First-principles data

We ran MACE-MPA-0 (machine-learned potential) on the (110) face of Co3Pt5 (space group P4/mmm) (film thickness 3.8 Å) and found that its surface formation energy is 2.1 J m-2.
When the (10-10) face of BiNaSr (space group P-62m) (film thickness 14.4 Å) is calculated with PBEsol+D3(BJ) (remark: doubtful: it includes the strain energy of another functional's geometry), the surface formation energy is 0.8 J m-2.